{"formula": "HfN (10-10)", "sg": "No. 194", "case": "5.4 Å thick film", "xc": "MS-B86bl", "remark": "doubtful: the average over energy may be far from the value at the Fermi level itself, and can even change the other way", "density of states within about 0.2 eV of the Fermi energy [states/eV per atom]": 0.465}